Computed values

H-covered Ge(111), reaction SiH3CH3(g) + H* → SiH2CH3* + H2(g) (exchange with a surface group; the two bonds swap partners) at a surface Ge atom, 1.25 nm² cell by ωB97M-V//r2SCAN+rVV10 (remark: not checked against measurements) => activation barrier (from the adsorbed state) 2.60 eV, transition-state energy (relative to the separated reactants) 2.38 eV, reverse barrier (from the adsorbed products) 2.73 eV, overall barrier (largest rise from any state to a later one, desorption included) 2.60 eV
amorphous ZrF4, ligand transfer F* + TiCl4 → Cl* + TiFCl3, which hands Cl to a top Zr atom (originally bonded to 6 F), 1.39 nm² cell by RPBE//r2SCAN+rVV10 (remark: r2SCAN+rVV10 missed its lab check on barriers; a higher saddle may lie on the way; one site of one small amorphous model) => activation barrier (from the adsorbed state) 0.06 eV, transition-state energy (relative to the separated reactants) 0.57 eV, reverse barrier (from the adsorbed products) -0.21 eV, overall barrier (largest rise from any state to a later one, desorption included) 0.78 eV